Computed values

CoIn8 (P-62m), +1.5% biaxial strain in the (0001) plane by rSCAN -> density of states within about 0.2 eV of the Fermi level 0.418 states/eV per atom
Li2ZnNiF7 (Ima2, orthorhombic) by PBE+U -> magnetic moment 0.00 μB per atom
In2Te (Fmm2, orthorhombic) by HSE06 -> density of states within about 0.2 eV of the Fermi level 0.240 states/eV per atom, mean Fermi velocity 7.752 10⁵ m/s
MnNi5Ga2 (I4/mmm, tetragonal) by PBEsol+DMFT (remark: not the ground state) -> largest lasting moment of a d shell in the paramagnet 3.580 μB, largest instantaneous moment of a d shell 3.728 μB
HfPo (P63/mmc) by r²SCAN -> elastic constant C13 57.83 GPa, elastic constant C33 173.4 GPa, elastic constant C44 69.17 GPa, Poisson's ratio (Hill average) 0.227, longitudinal speed of sound in a polycrystal 3.613 km/s, transverse speed of sound in a polycrystal 2.146 km/s
Ba2GaSe (Cmcm), +3% shear strain between [100] and [001] by PET-MAD-S 1.6 (machine-learned potential) -> energy relative to the unstrained cell 3.029 meV/atom, shear stress 0.862 GPa
Mo3Pt5 (Pmm2, orthorhombic) by GGA-PBEsol -> volume 15.0 Å³ per atom
InGaF6 (R-3, rhombohedral) by HSE06 -> volume 14.0 Å³ per atom
In2Ga3AlAs6 (P1, triclinic), ordered, space group C2, 43% unlike pairs by HSE06 -> computed band gap 1.14 eV
IrPd2NiSi4 (Pm, monoclinic) by SevenNet-l3i5 (machine-learned potential) -> bulk modulus 165 GPa
BaTiAs2O8 (C2/m, monoclinic) by GGA-PBEsol -> onset of strong absorption (10 per μm) 3.449 eV, reflectance at 589 nm 12.96 %, refractive index at 589 nm 2.125, extinction coefficient at 589 nm 0.000, refractive index at 193 nm 1.928, extinction coefficient at 193 nm 0.864
CsK2MnSe4 (I-42m, tetragonal) by r²SCAN -> magnetic moment 0.25 μB per atom